Simulation summary

Task: estimate the r²SCAN result for Ta$_2$Li$_3$S$_4$Cl in #166.
Answer: bulk modulus 80 GPa

Q: What does GGA-PBE give for Bi$_2$Mn in #140?
A: The density is 10.70 g/cm³, the energy above competing phases is 193 meV/atom, the cohesive energy is 2.80 eV/atom and the states at Fermi level is 0.46 per eV per atom.

Task: estimate the PBE linear response result for half-Heusler NiMnSb in #216 (transition: Curie).
Answer: Curie-Weiss temperature by linear response 1221 K
When it is measured, the Curie-Weiss temperature is 910 K.

Q: What does GGA-PBE give for V$_3$N$_2$ in #148?
A: The shear modulus is 138.6 GPa and the Young's modulus is 351 GPa.